First-principles data

r²SCAN+rVV10 gives Sn₂ZrNbO₆ (tin zirconium niobium oxide) (Pmm2, no. 25) (in the unit cell of Ge₂ZrNbO₆) an electronic DOS in a window of about ±0.2 eV centered on the Fermi energy of 0.180 states/eV per atom.

DFT (PBEsol) gives cubic Laves phase NaPt₂ (remark: doubtful) an electronic DOS in a window of about ±0.2 eV centered on the Fermi energy of 0.387 states/eV per atom.

DFT (PBE) gives Sr₂NbZrO₆ (strontium niobium zirconium oxide) (P4/mmm, no. 123) (pressurized to 2 GPa) an electronic DOS in a window of about ±0.2 eV centered on the Fermi energy of 0.212 states/eV per atom.

r2SCAN meta-GGA predicts that Ba₂TiMoO₆ (barium titanium molybdenum oxide) (Fm3̄m, no. 225) has an electronic DOS in a window of about ±0.2 eV centered on the Fermi energy of 0.348 states/eV per atom.